When Cu on Ga's site next to Si on Ga's site in zinc-blende GaAs (space group F-43m) (charge -1, atom: As with 1 Cu at 2.37 Å, 1 Si at 2.37 Å and 2 Ga at 2.46 Å, 2.4 Å from the defect) is calculated with PBEsol ΔSCF on r²SCAN geometries (remark: such values missed their lab check; one k-point can split like atoms by about 0.3 eV), the As 3d binding energy shift with respect to the pristine bulk is -0.27 eV.